{"compound": "gaseous Hf(OMe)4(CO)", "system": "name: carbonyltetramethoxohafnium", "method": "ωB97X-D3(BJ)", "largest O-Hf-O angle [degrees]": 113}
{"compound": "gaseous Hf(OMe)4(AsH3)", "system": "name: (arsine)tetramethoxohafnium", "method": "ωB97X-D3(BJ)", "largest O-Hf-O angle [degrees]": 116}
{"compound": "gaseous HfCl(OMe)3⁺", "system": "doublet, cation of: chlorotrimethoxohafnium", "method": "ωB97X-D3(BJ)", "largest O-Hf-O angle [degrees]": 116}